{"formula": "Mn2Ba2O5", "sg": "C2", "xc": "r2SCAN meta-GGA", "largest atomic magnetic moment [μ_B]": 3.11, "magnetisation μ0M [T]": 0.00, "energy gain of the FM state over the most stable alternative spin configuration [meV per magnetic atom]": -86}
{"formula": "CoV5B12", "sg": "P6/mmm", "xc": "r2SCAN meta-GGA", "largest atomic magnetic moment [μ_B]": 1.49, "magnetisation μ0M [T]": 0.15, "magnitude of the spin polarization at the Fermi level [%]": 48, "energy gain of the FM state over the most stable alternative spin configuration [meV per magnetic atom]": 24}
{"formula": "NaMoO3", "sg": "Pm-3m", "xc": "r2SCAN meta-GGA", "remark": "the magnetic order is undecided", "largest atomic magnetic moment [μ_B]": 0.09, "magnetisation μ0M [T]": 0.03, "magnitude of the spin polarization at the Fermi level [%]": 5, "energy gain of the FM state over the most stable alternative spin configuration [meV per magnetic atom]": 1}
{"formula": "Mn2Co5Sb", "sg": "R-3m", "xc": "r2SCAN meta-GGA", "largest atomic magnetic moment [μ_B]": 3.46, "magnetisation μ0M [T]": 1.79, "magnitude of the spin polarization at the Fermi level [%]": 19, "energy gain of the FM state over the most stable alternative spin configuration [meV per magnetic atom]": 80}